Calculated properties

compound; system; method; remark; O 1s core-level binding energy shift relative to the O average in the defect-free film [eV]
amorphous In-Ga-O with In:Ga = 1:5; "O atom (neighbours Ga at 1.84 Å (which has 4 O), Ga at 1.88 Å (4 O), In at 2.15 Å (4 O); 3.6 Å from the defect) at an O vacancy holding one H (charge -1; as H on metal; the missing O was bonded to 1 In and 2 Ga; nearest metals Ga at 1.4 Å, Ga at 1.6 Å, In at 2.4 Å, Ga at 2.8 Å and Ga at 3.4 Å)"; HSE06 ΔSCF on r²SCAN geometries; "not checked against measurements; a learned potential made the glass; metals trap two of the electrons, and in HSE06 such forms are almost never as stable as charge +1; without the cell's charged background, about 0.2 eV higher per unit of positive charge"; 0.15